SnB$_2$O$_3$F$_2$ (P31m), $\mathrm{N_{O}}$ center by hybrid DFT (HSE06) → acceptor ionization energy (0/-) 1.47 eV, (0/-) thermodynamic transition level below the conduction band edge 4.33 eV
Cd4ZnTe5 (R3m), Te vacancy, site 3a at 0 0 0.15 by DD-RSH-CAM (remark: further charges may be stable) → (2+/0) thermodynamic transition level above the valence band edge 1.17 eV, (2+/0) thermodynamic transition level below the conduction band edge 0.81 eV